Simulation summary

According to r²SCAN+U+rVV10, KNiPdBr6 in C2 has a magnetic moment per atom of 0.00 Bohr magnetons per atom. According to HSE06, TbErAg2S4 in Cmm2 (remark: 4f levels left out) has a calculated energy band gap of 2.22 eV.